Computed values

compound	case	theory	remark	atoms-in-molecules (AIM) charge on Zn in the ground state [e]	QTAIM charge of Zn in the presence of the core hole, including the hole's charge [e]
am-InGaZnO₄ with a surface OH concentration of 6.9 per nm²	surface Zn atom (bonded to 3 O, and to Cl of the adsorbate; 0.9 Å below the adsorbate-free surface's top heavy atom) beside intact adsorbed TaCl5, adsorbed at an areal density of 0.86/nm²	r²SCAN on r²SCAN+rVV10 geometries	one small patch, and a learned potential made the glass; the surface is metastable, as it has a lower form; at best metastable, as a reacted form is lower; a bond of the surface opens	1.28	1.87